Simulation summary

[DFT (LDA)] VN₂S₆ (R3, no. 146), biaxially strained by +2.25% in the (0001) plane (remark: doubtful: the cells may differ in a second way, such as a distortion that only some of them made, so their differences needn't come from the stated change): electronic density of states near the Fermi level (within about 0.2 eV) = 0.393 states/eV per atom, E(ε) − E(0) = 5.432 meV atom⁻¹, mean in-plane stress (negative in compression) = 2.053 GPa